First-principles data

| compound | space group | case | method | remark | electron affinity [eV] |
|---|---|---|---|---|---|
| WMoS2Se2 | P2/m | sheet, 1 layer | HSE06+D3 | doubtful | 4.1 |
| rhombohedral CaS2O6 | R3 | freestanding sheet, number of layers: 1 | r²SCAN+D3(BJ) | - | 2.0 |
| α-PbCl2-type manganese(II) fluoride(001) surface | - | film 10.3 angstroms in thickness | HSEsol | not the ground state; doubtful: the cells may differ in a second way, such as a distortion that only some of them made, so their differences needn't come from the stated change | 3.2 |
| MgAg2GeSe4 | I-4 | (100) surface, 5.9 Å film | LDA | - | 4.2 |
| monoclinic CaLaAgTe3(010) surface | P2_1/m | film 8.7 angstroms in thickness | HSE06 | - | 3.5 |
| wurtzite CdO | P63mc | (11-20) surface, 3.6 Å film | HSEsol | - | 4.5 |
| monoclinic HfZrTiS6 | Cm | freestanding sheet, number of layers: 1 | HSE12s | - | 5.3 |
| hexagonal SrCuSb(11-20) surface | P6_3/mmc | film 4.5 angstroms in thickness | optPBE-vdW | - | 3.1 |
| Zn4STe3 | I-42m | (100) surface, 5.9 Å film | HSE06 | - | 3.9 |
| monoclinic WMo4Se10 | Cm | freestanding sheet, number of layers: 1 | rVV10 | - | 4.0 |
| Hf2TiSnS8 | C2/m | sheet, 2 layers | MVS | - | 5.9 |
| orthorhombic FrPbBi(010) surface | Imm2 | film 10.8 angstroms in thickness | HSE06 | - | 2.6 |
| orthorhombic Ga3N2P(100) surface | Imm2 | film 5.1 angstroms in thickness | BEEF-vdW | - | 4.4 |
| monoclinic gallium(III) sulfide(010) surface | Cm | film 7.3 angstroms in thickness | HSE06 | doubtful: the cells may differ in a second way, such as a distortion that only some of them made, so their differences needn't come from the stated change | 3.5 |
| ZrSnS4 | P21 | (100) surface, 6.2 Å film | GGA-PBEsol | - | 5.2 |
| In3Ga2As2Sb3 | I-4m2 | (100) surface, 8.7 Å film | HSE06 | - | 3.9 |
| orthorhombic Ga5NAs4(100) surface | Imm2 | film 7.7 angstroms in thickness | r²SCAN+SOC | - | 3.8 |
| MgPbSnS3 | P3m1 | (11-20) surface, 5.9 Å film | r²SCAN | - | 3.9 |
| orthorhombic Ga3NPAs(100) surface | Imm2 | film 5.5 angstroms in thickness | MGGAC | - | 4.7 |
| orthorhombic InGaPAs(010) surface | Pmm2 | film 14.2 angstroms in thickness | HISS | - | 4.1 |
| Cs2SeF4Cl2 | I4/m | (101) surface, 11.6 Å film | HISS+SOC | - | 2.7 |
| monoclinic Li2CaI4(110) surface | C2/m | film 13.0 angstroms in thickness | TASK | - | 1.5 |
| Li2TlCl3 | - | thin film exposing the (010) face, ca. 8 Å thick, in the ordered crystal's own setting, outermost Tl sites occupied by Cs | HISS+SOC | - | 1.4 |
| In4Se3S | Pm | sheet, 1 layer | rVV10 | doubtful | 4.8 |
| scheelite-type potassium pertechnetate(001) surface | I4_1/a | film 12.6 angstroms in thickness | r²SCAN | - | 4.2 |
| cubic PbTe2(001) surface | Pa-3 | film 7.6 angstroms in thickness | LDA | - | 3.9 |
| hafnium trisulfide | - | freestanding sheet | GGA-PBEsol | - | 4.9 |
| scandium oxybromide | - | freestanding sheet | BLYP | - | 3.8 |
| WMoSSe3 | Pm | sheet, 2 layers | rev-vdW-DF2 | doubtful | 4.5 |
| trigonal Ca2SF2(11-20) surface | P-3m1 | film 9.7 angstroms in thickness | SG4 | - | 1.3 |
| tetragonal Rb2TeCl2Br4(101) surface | I4/m | film 6.1 angstroms in thickness | rev-vdW-DF2 | - | 3.9 |
| rhombohedral Pb4SSe2Te(11-20) surface | R3m | film 4.3 angstroms in thickness | r²SCAN | - | 3.2 |